DFT results

compound	space group	theory	formation energy [eV per atom]
SrZn2As2	P-3m1	r²SCANh	-0.85
bismuth nickel manganese oxide (Bi2NiMnO6)	P21/c	r²SCAN+U	-1.50
Cu2PtS6	Pnnm	r2SCAN meta-GGA	-0.23
LiZrPtGa	F-43m	r2SCAN meta-GGA	-0.92
ZrNiC2	P4/nmm	r2SCAN meta-GGA	-0.34
CuZn2GaS4	Pmn21	r2SCAN meta-GGA	-0.84
Sr2Fe4Cr2O11	C2	r²SCAN+U	-2.19
Zr2PtC	P63/mmc	r2SCAN meta-GGA	-0.91
Sr3Ga2As4	C2/c	HSEsol	-1.01
Li4MgP2	R-3m	r2SCAN meta-GGA	-0.77
LaNbN2I2	I4mm	r²SCAN+rVV10	-1.39
K2Fe4UO10	R3	r²SCAN+U	-2.12
InGaAl2Sb4	I-4	r2SCAN meta-GGA	-0.25
Na3GaTeO6	C2	r2SCAN meta-GGA	-1.72
potassium tetrafluoroscandate (KScF4)	Amm2	r2SCAN meta-GGA	-3.86
NaBeP	P-6m2	HSEsol	-0.51
Cs5AuSn4	I-4	r2SCAN meta-GGA	-0.37
Li5Zn2Si	P-6m2	DFT (PBE)	-0.14
NaNb(BO3)2	R-3c	r2SCAN meta-GGA	-2.64
BaCo4TcO7	F-43m	r²SCAN+U	-1.67
Sc2TlGa5	Cmmm	r2SCAN meta-GGA	-0.39
FeRuBr6	C2/m	PBE+U	-0.42
Ti5S8	P-3m1	r2SCAN meta-GGA	-1.60
TbMg7	R-3m	DFT (PBE)	-0.03